r2SCAN+rVV10 predicts that ZrReSeTe3 (space group P3m1) has a volume of 26.9 Å³ per atom.
DFT (PBEsol) gives CdSiPBi (space group I2₁2₁2₁) a volume of 26.2 Å³ per atom.